First-principles data

At the r2SCAN level, a substitutional Bi impurity at the Ni site (BiNi) in HNiOF in R3m (substitution level 1/7) shows a net spin magnetization integrated over the cell of 11 μB and a largest atomic spin magnetic moment of 1.621 μB.
According to r2SCAN, a neutral Cd monovacancy (VCd) (site 4 of 5) in Cd5ZnS4Se2 in Cm (supercell of 24 atoms) (remark: doubtful: the moment doesn't fit the electron count, so bands are partly filled on this k-mesh) has a net spin magnetization integrated over the cell of 1.375 μB and a largest atomic spin magnetic moment of 0.258 μB.
According to PBEsol, Cr substituting for In in chalcopyrite CuInS2 in I-42d (1 in 8) has a net spin magnetization integrated over the cell of 2.952 μB and a largest atomic spin magnetic moment of 2.782 μB.
At the rVV10 level, a substitutional As impurity at the S site (AsS) (site 4 of 4) in Hf2SnS4Se2 in P3m1 (substitution level 1/16) (remark: doubtful: the moment doesn't fit the electron count, so bands are partly filled on this k-mesh) shows a net spin magnetization integrated over the cell of 0.750 μB and a largest atomic spin magnetic moment of 0.179 μB.
At the r2SCAN+rVV10 level, Rb6Ag3Cr3Se2Cl16 in P1 (near configuration) shows a net spin magnetization integrated over the cell of 9 μB, a largest atomic spin magnetic moment of 2.892 μB and a pairwise interaction energy ΔE_int (positive = repulsive) of -1.300 eV.
According to HSE06, a substitutional vanadium impurity at the Os site in Li2NbOsO6 in R-3 (substitution level 1/4) (remark: not the ground state) has a net spin magnetization integrated over the cell of 9 μB and a largest atomic spin magnetic moment of 1.391 μB.
At the sX-LDA level, a neutral Se vacancy (site 2 of 2) in AgSe2O5 in P-1 (32-atom cell) shows a net spin magnetization integrated over the cell of 0.000 μB and a largest atomic spin magnetic moment of 0.883 μB.
At the r2SCAN level, a neutral Cs monovacancy (VCs) (14-fold site) in ordered CsSrAs0.5Sb0.5 in P4mm (supercell of 24 atoms) shows a net spin magnetization integrated over the cell of 0.949 μB and a largest atomic spin magnetic moment of 0.128 μB.